HISS predicts that an O vacancy plus 2 H near the a-SiO2/a-InGaZnO4 heterointerface, model 2 (at a depth of 1.8 Å in amorphous SiO2 from interface 2) (remark: one site in one model; shallow levels aren't counted; the passivant doesn't stay bonded at the defect; its depth differs with its charge) has a stable charge with the Fermi level at the VBM of amorphous InGaZnO4 of 4 e and a stable charge with the Fermi level at the CBM of amorphous InGaZnO4 of 0.00 e.

HSE06 predicts that an O vacancy with added 2 H near the interface of amorphous Al2O3 on amorphous InGaZnO4 (1.2 Å into the amorphous Al2O3 from interface 1) (remark: one site in one model; shallow levels aren't counted; the passivant doesn't stay bonded at the defect; includes a wider rearrangement of the stack; its depth differs with its charge) has a stable charge with the Fermi level at the VBM of amorphous InGaZnO4 of 4 e and a stable charge with the Fermi level at the CBM of amorphous InGaZnO4 of 2 e.